{"formula": "In2CuAsS2", "sg": "#119", "xc": "HSE06 with spin-orbit coupling where it matters, at 300 K", "HSE06 hole DOS mass [mₑ]": 1.23}